Computed values

Task: estimate the HSE06 (partly with r²SCAN force constants) + T-matrix and Boltzmann transport result for a vacancy on Si's site in 3C-SiC (F-43m) (charge +2, no free-carrier scattering) (remark: the same calculation in r2SCAN missed its lab check on dopants that give free carriers; the defect's scattering is probably a little low; may not be converged in the phonon mesh; the change in the bonds probably reaches beyond the atoms calculated; rough, as its electronic state depends on the k-points; a lower structure may have been missed; this charge state may not be the stable one).
Answer: lattice thermal conductivity at 300 K (1e17 defects/cm³) 539 W/(m K), lattice thermal conductivity at 300 K (1e18 defects/cm³) 518 W/(m K), lattice thermal conductivity at 300 K (1e19 defects/cm³) 396 W/(m K) and lattice thermal conductivity at 300 K (1e20 defects/cm³) 181 W/(m K)